- AlHCl₂* → AlCl₂* + H* on Al/Sc-terminated Al₃Sc(111): optB88-vdW//rev-vdW-DF2 (remark: this method puts whole depositions too far uphill) reaction energy relative to isolated adsorbed species, without coadsorbate interactions -0.32 eV
- the reaction TiI4* → TiI3* + I* on Al-terminated Al3Ti(110): r2SCAN+rVV10//rev-vdW-DF2 (remark: this method puts whole depositions too far uphill; may include the slab's own magnetism) reaction energy relative to isolated adsorbed species, without coadsorbate interactions -0.06 eV